zircon-type YAsO4 [I41/amd], O vacancy by HSE (remark: further charges may be stable) → transition level above valence band (+2/0) 1.90 eV, transition level below conduction band (+2/0) 4.21 eV
zircon-type hafnium(IV) silicate, complex of a phosphorus atom occupying a silicon lattice site and a titanium atom occupying a hafnium lattice site by HSE → transition level above valence band (-2/-3) 6.41 eV, transition level below conduction band (-2/-3) 0.83 eV
monoclinic TiBa2OF6 [Cc], sulfur atom occupying a fluorine lattice site, site at 0.06 0.41 0.18, multiplicity 4, Wyckoff letter a by HSE (remark: further charges may be stable) → transition level above valence band (+3/+2) 2.26 eV, transition level below conduction band (+3/+2) 3.60 eV, transition level above valence band (+2/+1) 2.38 eV, transition level below conduction band (+2/+1) 3.48 eV, transition level above valence band (+1/-1) 3.66 eV, transition level below conduction band (+1/-1) 2.20 eV
orthorhombic LaSi2P6 [Cmc21], oxygen atom occupying a phosphorus lattice site, Wyckoff 8b, (x, y, z) = (0.21, 0.12, 0.04) by HSE → transition level above valence band (+1/-1) 1.15 eV, transition level below conduction band (+1/-1) 0.31 eV
C [Fd-3m], P on C's site next to S on C's site by HSE (remark: P_C–S_C(+3) may not be converged) → transition level above valence band (+3/+2) 1.01 eV, transition level below conduction band (+3/+2) 4.30 eV
diamond-cubic germanium, complex of a tin substitutional and a fluorine interstitial by HSE → transition level above valence band (+1/-1) 0.06 eV, transition level below conduction band (+1/-1) 0.68 eV
LiNbO3-type magnesium metastannate, tin interstitial by DD-RSH-CAM → transition level above valence band (+4/+3) 4.60 eV, transition level below conduction band (+4/+3) 0.96 eV
cubic SnBi12O20 [I23], hydrogen interstitial by DD-RSH-CAM → transition level above valence band (+1/-1) 3.59 eV, transition level below conduction band (+1/-1) 0.56 eV
orthorhombic Zn3HgSe4 [Pmn21], lithium atom occupying a mercury lattice site by DD-RSH-CAM → transition level above valence band (0/-1) 0.06 eV, transition level below conduction band (0/-1) 2.14 eV
AlN [Fm-3m], Mg on Al's site by r2SCAN with HSE06 band edges → transition level above valence band (0/-1) 0.05 eV, transition level below conduction band (0/-1) 6.00 eV [lab value: AlN (P63mc): defect level above the valence band 530 meV (for Mg, acceptor); AlN (wurtzite, P63mc): defect level above the valence band 0.51 eV (for Mg, acceptor)]
orthorhombic PtSiSb [Pbca], selenium atom occupying an antimony lattice site by HSE → transition level above valence band (+1/0) 0.38 eV, transition level below conduction band (+1/0) 0.00 eV
β-stannous selenide [Cmcm], antimony atom occupying a tin lattice site by HSE (remark: By its imaginary polar vibration the perfect crystal would distort at 0 K, and these numbers are for the undistorted form) → transition level above valence band (+1/0) 0.48 eV, transition level below conduction band (+1/0) 0.00 eV